Simulation summary

Q: What does PBEsol ΔSCF on r2SCAN+rVV10 geometries give for a C atom (in a molecule with no bond to the surface; bonded to 2 H, C and Ru; one of 2 alike) of intact adsorbed (2,4-dimethylpentadienyl)(ethylcyclopentadienyl)ruthenium on low-cristobalite SiO$_2$ (101) facet terminated by single silanols at 4.9/nm² (coverage 0.61 × 10¹⁴ cm⁻²) (remark: not checked against measurements)?
A: The core-level C 1s binding-energy shift (relative to C bonded to 2 H, C and Ru in gaseous Ru(EtCp)(dmpd)) is 0.07 eV.